Calculated properties

Al2In4P3As3 (Pmm2) was studied in PBE0, where its computed largest spacing between adjacent energy levels near the Fermi level equals 2.057 eV and its computed energy separation between the highest filled and lowest empty states equals 2.057 eV. Within AM05, Al4PAsSb2 (Amm2) is found to have a computed largest spacing between adjacent energy levels near the Fermi level of 0.646 eV and a computed energy separation between the highest filled and lowest empty states of 0.646 eV. Mg2Cd5STe6 (Cm) was studied in HSE06, where its computed largest spacing between adjacent energy levels near the Fermi level equals 1.746 eV and its computed energy separation between the highest filled and lowest empty states equals 1.746 eV. P incorporated on the O sublattice in wurtzite BeO (P63mc) (dopant: P, 2.78%) was studied in r2SCAN0, where its computed largest spacing between adjacent energy levels near the Fermi level equals 5.867 eV, its computed energy separation between the highest filled and lowest empty states equals 0.000 eV, its total magnetization of the cell equals 1 μ_B and its largest atomic spin magnetic moment equals 0.358 μ_B. In the lab, undoped BeO (P63mc) shows a band gap of 10.6 eV. Within SCAN, a neutral Se antisite on the Te site in Al2TeSe4 (I4/m) (28-site supercell) is found to have a computed largest spacing between adjacent energy levels near the Fermi level of 1.549 eV and a computed energy separation between the highest filled and lowest empty states of 1.549 eV. CsClF6 (R-3) was studied in HSE06, where its computed largest spacing between adjacent energy levels near the Fermi level equals 4.811 eV and its computed energy separation between the highest filled and lowest empty states equals 4.811 eV. Se substituting for Te (site 1 of 3) in Zn7S4Te3 (R3m) (1 in 9) was studied in HSE06, where its computed largest spacing between adjacent energy levels near the Fermi level equals 1.184 eV and its computed energy separation between the highest filled and lowest empty states equals 1.184 eV. SnS2 (I41/amd) was studied in HSE06, where its computed largest spacing between adjacent energy levels near the Fermi level equals 1.999 eV and its computed energy separation between the highest filled and lowest empty states equals 1.999 eV. In experiments on SnS2 (P-3m1), the band gap is 2.2 eV (n-type). Within LDA, Si incorporated on the Sn sublattice in SnMg2GeN4 (Pmn21) (substitution level 1/4) is found to have a computed largest spacing between adjacent energy levels near the Fermi level of 1.677 eV and a computed energy separation between the highest filled and lowest empty states of 1.677 eV. The neutral Mg vacancy (next to 1 S and 3 Te) in Zn2Mg2S3Te (P3m1) (32-site supercell) was studied in PBEsol (remark: doubtful), where its computed largest spacing between adjacent energy levels near the Fermi level equals 0.322 eV. Within HISS, Se substituting for Cl in SrH12O6Cl2 (P321) (1 in 4) (remark: doubtful: the cell isn't fully relaxed) is found to have a computed largest spacing between adjacent energy levels near the Fermi level of 2.792 eV, a computed energy separation between the highest filled and lowest empty states of 2.654 eV, a total magnetization of the cell of 1 μ_B and a largest atomic spin magnetic moment of 0.539 μ_B. The neutral Ar interstitial in BiNa2Cs (R-3m) (32-site supercell) was studied in r²SCAN, where its computed largest spacing between adjacent energy levels near the Fermi level equals 0.422 eV and its computed energy separation between the highest filled and lowest empty states equals 0.422 eV. CsAu3S2 (P-3m1) was studied in B3LYP (remark: doubtful: the step to a band edge, which was taken from another method's bands, may not hold here), where its computed largest spacing between adjacent energy levels near the Fermi level equals 3.870 eV and its computed energy separation between the highest filled and lowest empty states equals 3.870 eV. SnMn2S4 (Cmmm) was studied in N12-SX, where its computed largest spacing between adjacent energy levels near the Fermi level equals 1.145 eV, its computed energy separation between the highest filled and lowest empty states equals 1.145 eV and its largest atomic spin magnetic moment equals 4.316 μ_B. The neutral Zn vacancy in GaZn2AgO4 (I-42m) (32-site supercell) was studied in r2SCAN+SOC, where its computed largest spacing between adjacent energy levels near the Fermi level equals 0.906 eV and its computed energy separation between the highest filled and lowest empty states equals 0.000 eV. As incorporated on the P sublattice (site 6 of 6) in Ga2InP3 (Pm) (substitution level 1/12) was studied in HSE06, where its computed largest spacing between adjacent energy levels near the Fermi level equals 1.800 eV and its computed energy separation between the highest filled and lowest empty states equals 1.800 eV.